Computed values

Crystal	Case	Functional	Remark	Result
monoclinic HfO2	Ta_Hf-N_i pair, lowest formation energy configuration for each q	DD-r²SCAN	the pair may not be bound; not checked against measurements	transition level above valence band (+2/0) 2.60 eV; pressure coefficient of the transition level's height above the valence band (+2/0) 24 meV/GPa; pressure coefficient of the transition level's depth below the conduction band (+2/0) -17 meV/GPa
amorphous In-Zn mixed oxide with a molar In-to-Zn ratio of 1:2	O atom (bonded to 1 In and 3 Zn; 3.21 Å from the defect) at interstitial H (charge -1; as a hydroxyl; nearest metals Zn at 2.7 Å, In at 2.7 Å, Zn at 2.8 Å, Zn at 3.1 Å and Zn at 3.1 Å)	DFT-r2SCAN	such values missed their lab check; a learned potential made the glass; it may ionize in a larger cell; metals trap two of the electrons, and in HSE06 such forms are almost never as stable as charge +1; includes a lasting rearrangement of the glass	quadrupole coupling C_Q of ¹⁷O -1.71 MHz; field-gradient asymmetry η 0.80
isolated HCl molecule on an unsupported h-BN monolayer containing a 13-atom pore (three rings around one B) with one H on each of the 9 rim atoms	at the maximum of the minimum-energy path through the sheet	r²SCAN+rVV10	-	harmonic wavenumber of the guest with the sheet held still (highest mode) 2796 cm-1; harmonic wavenumber of the guest with the sheet held still (2nd highest mode) 394 cm-1; imaginary wavenumber along the path with the sheet held still 131 cm-1
hydroxylated hexagonal La2O3(0001) surface at a coverage of 10.0 OH nm⁻²	Si atom (in C3H9Si; bonded to 3 C, and to O of the surface) of reacted SiMe3Cl (split into C3H9Si (on O) and Cl (on La)), θ = 0.83 nm⁻²	r²SCAN ΔSCF on r²SCAN+rVV10 geometries	not checked against measurements; one of several forms of this termination; the surface is metastable, as it has a lower form; other products may be lower	initial-state part of the Si 2p3/2 shift (relative to Si bonded to 3 C and Cl in gaseous SiMe3Cl) -1.64 eV